Computed values

PdGeS3 (C2/m), Bi dopant on a Ge site (Bi_Ge), on 1 of 6 sublattice sites by SevenNet-0 (machine-learned potential) (remark: doubtful: it includes the strain energy of another functional's geometry) → ΔE_sub 0.96 eV
ZnInNO (Pmc21), (010) surface, 17.4 Å film by HSE06 → calculated energy band gap 1.00 eV
GaPt12Mn3 (P4/mmm) by HSE06 → density of states N(E) averaged over approximately EF ± 0.4 eV 0.490 states/eV per atom, spin polarisation of the electronic states near the Fermi level 10.21 %, max. atomic spin moment ms 4.365 μ_B
SnCoHf2(010) (P2_1/m), 3.6 Å thick by r2SCAN → average nearest-neighbor distance ⟨dNN⟩ 2.447 angstrom, film thickness (nucleus to nucleus) 2.335 angstrom, shortest interatomic distance 2.303 angstrom
Y5LaPSb5 (Cm) by PET-OMat-S (machine-learned potential) → heat of formation -1.23 eV/atom
InSnI3 (C2/m), (110) surface, 8.6 Å film by r2SCAN-L (remark: doubtful: it includes the strain energy of another functional's geometry) → specific surface energy 0.10 J/m²
CuPd2Zr (Pmmn) by MS0 → density of states N(E) averaged over approximately EF ± 0.4 eV 0.404 states/eV per atom
Ta2V2GeSi (P4mm), Zr substituting for Ta (next to 4 Ge and 1 Si), 1 in 8 by HSE06 → density of states N(E) averaged over approximately EF ± 0.4 eV 0.355 states/eV per atom